## Ti3NiPd2Ge3 (Amm2)
PET-OMat-S (machine-learned potential) results
formation energy per atom: -0.66 eV/atom

## Na2HgTe2 (I4/mmm)
r²SCAN+D3(BJ) results
formation energy per atom: -0.69 eV/atom

## Ag3In3TeSe5 (Cm)
PET-OMAD-S (machine-learned potential) results
formation energy per atom: -0.30 eV/atom

## Cd3Ga3Te2SeI3 (P31m)
r²SCAN+D3(BJ) results
formation energy per atom: -0.55 eV/atom

## TiNbC (R3m)
DFT (LDA) results
formation energy per atom: -0.60 eV/atom

## TiMoP (Pmmn)
vdW-DF-cx results
remark: doubtful: it includes the strain energy of another functional's geometry
formation energy per atom: -0.80 eV/atom

## MgLiTe2 (Amm2)
DFT (LDA) results
formation energy per atom: -0.65 eV/atom

## CoPd5 (P-62m)
RPA@PBEsol results
remark: doubtful: it includes the strain energy of another functional's geometry
formation energy per atom: -0.04 eV/atom

## Ta3Au2 (I4/mmm)
PET-OMAD-S (machine-learned potential) results
formation energy per atom: -0.18 eV/atom

## Ba2Al7Ge (P-4m2)
PET-OMat-S (machine-learned potential) results
formation energy per atom: -0.25 eV/atom

## Zr2TiS2Se4 (P3m1)
rVV10 results
formation energy per atom: -1.34 eV/atom

## ordered In0.8Al0.2Sb (I-4m2)
WC results
remark: doubtful: it includes the strain energy of another functional's geometry
formation energy per atom: -0.08 eV/atom

## ordered Sn0.25Si0.25Ge0.5 (P-4m2)
PET-OMAD-S (machine-learned potential) results
formation energy per atom: 0.06 eV/atom

## Zr2PbGeS6Se2 (Cm)
HSE06+D3(BJ) results
formation energy per atom: -1.05 eV/atom

## NiCuIn4 (P4/mmm)
hybrid DFT (HSE06) results
formation energy per atom: -0.14 eV/atom

## ordered Ta1.5Nb0.5Co (Fmm2)
DFT (LDA) results
formation energy per atom: -0.27 eV/atom

## ZrMoGeS6 (P3m1)
TPSS results
remark: doubtful: it includes the strain energy of another functional's geometry
formation energy per atom: -0.73 eV/atom

## CaRu2Ga3 (P6/mmm)
hybrid DFT (HSE06) results
formation energy per atom: -0.42 eV/atom

## Zr4PdAu (P4/mmm)
BLYP results
remark: doubtful: it includes the strain energy of another functional's geometry
formation energy per atom: -0.46 eV/atom

## AgAlGeSeS3 (P1)
hybrid DFT (HSE06) results
formation energy per atom: -0.64 eV/atom

## Fe5Ru (C2/m)
DFT (PBEsol) results
formation energy per atom: 0.07 eV/atom

## Ru2GaP (P4/mmm)
vdW-DF2 results
formation energy per atom: -0.07 eV/atom

## A15 Nb3Pt (Pm-3n)
DFT (LDA) results
formation energy per atom: -0.43 eV/atom

## MgAgGaSe2S (P1)
DFT (PBEsol) results
formation energy per atom: -0.71 eV/atom

## NaAuI2 (P63/mmc)
optB86b-vdW results
formation energy per atom: -0.79 eV/atom

## Ni6InSb (P-6m2)
hybrid DFT (HSE06) results
formation energy per atom: -0.11 eV/atom

## TiO (P-6m2)
DFT (PBEsol) results
formation energy per atom: -2.62 eV/atom
observed: TiO (phase not stated): formation enthalpy = -542.7 kJ/mol (298.15 K)

## LuCu4Au (F-43m)
MACE-MPA-0 (machine-learned potential) results
formation energy per atom: -0.34 eV/atom

## Sr2Rh (Fm-3m)
DFT (r2SCAN) results
formation energy per atom: -0.12 eV/atom

## BeZnPb2As4 (I-42m)
PET-OMAD-S (machine-learned potential) results
formation energy per atom: 0.03 eV/atom

## Cs2PtF6 (Fm-3m)
hybrid DFT (HSE06) results
formation energy per atom: -2.29 eV/atom

## Hf2SiO (P63/mmc)
RPA@r²SCAN results
formation energy per atom: -1.36 eV/atom